Calculated properties

We ran ωB97X-D3(BJ) on gaseous AlBr3(thf)⁻ (doublet, in loosely held pieces, anion of: tribromo(tetrahydrofuran)aluminium) and found that its shortest Al-Br distance is 2.348 Å and its Al-O distance is 5.367 Å.
We ran ωB97X-D3(BJ) on gaseous AlBr3(SMe2) (name: tribromo(dimethyl sulfide)aluminium) and found that its shortest Al-Br distance (center to ligand) is 2.260 Å, its longest Al-Br distance (center to ligand) is 2.271 Å, its Al-S distance is 2.361 Å, its smallest Br-Al-Br angle is 115 degrees, its largest Br-Al-Br angle is 119 degrees and its smallest Br-Al-S angle is 100 degrees.